Simulation summary

Within RPBE//r²SCAN+rVV10, the reaction MoF6 → MoF5* + F* (dissociative adsorption) on bare Mo(110) (1.12 nm² cell) (remark: not checked against measurements; a structure isn't fully relaxed; other bonds change too) is found to have an energy of reaction, from isolated reactants to product of -3.31 eV.
Within rev-vdW-DF2, breakdown of SiCl3CH3 already adsorbed on ruthenium (0001) into CH3* and SiCl3* (remark: not checked against measurements) is found to have a ΔrE for separately adsorbed species of -1.44 eV.